First-principles data

rhombohedral ordered Cd₀.₅Mg₀.₅CS₃ in R-3, +0.5% isotropic strain within the (0001) plane | DFT-PBE | mean atomic volume 19.8 Å³/atom
cubic CsGeBr3 in Pm-3m | GW (G₀W₀@PBE) | computed band gap 1.24 eV